| formula | symmetry | case | theory | E(ε) − E(0) [meV/atom] | stress along the uniaxial loading direction (positive for tension) [GPa] |
|---|---|---|---|---|---|
| InGa2AsSb2 | Cm | +1.6% uniaxial strain along [100] | MACE-MPA-0+D3(BJ) (machine-learned potential) | 1.754 | 1.223 |
| ordered Mg0.25Cd0.25Zn0.5O | P3m1 | uniaxial [1-100] strain of -3%, laterally clamped | CHGNet 0.3.0 (machine-learned potential) | 5.099 | -4.095 |